| Compound | Space group | System | Method | Result |
|---|---|---|---|---|
| GaTaGe2 | P63mc | - | DFT-PBE | volume 19.7 Å³ per atom |
| CrBO3 | R-3c | spins ferromagnetic | MS2 | largest single-site spin moment (m_max) 2.851 Bohr magnetons |